Na3V6N11 [P4bm] was studied in DFT-PBEsol, where its effective mass of electrons equals 1.41 m₀. Cd2SSe [P-4m2] was studied in MACE-MPA-0 (machine-learned potential), where its volume per atom equals 28.2 A^3/atom. ScAlN2 [C2/m] ((010) in-plane biaxial strain of -1.6%) was studied in DFT-PBE, where its theoretical energy gap equals 0.72 eV. Ge4SSe2Te [Cm] was studied in PBE0@PBE, where its theoretical energy gap equals 1.57 eV. Pb2MnSn2O8 [P21/m] was studied in PBE+U, where its largest local spin magnetic moment μ_spin equals 4.520 μB. Within DFT-PBEsol, klockmannite CuSe [P63/mmc] (+3% biaxial strain parallel to (0001), zero out-of-plane strain) is found to have a N(E) within ~0.4 eV of E_F of 0.390 states/eV per atom, an E_strained − E_unstrained of 21.64 meV atom⁻¹ and an average in-plane stress (tensile positive) of 5.603 GPa. CdSn2MgO4 [Pmm2] (at 6 gigapascals) was studied in r2SCAN+rVV10, where its N(E) within ~0.2 eV of E_F equals 0.101 states/eV per atom. Sc2InN3 [I4/mmm] (uniaxially strained by -1.5% along [001]) was studied in SevenNet-0 (machine-learned potential) (remark: without LO-TO splitting), where its highest phonon wavenumber at q = 0 (without LO–TO splitting) equals 546 cm^-1.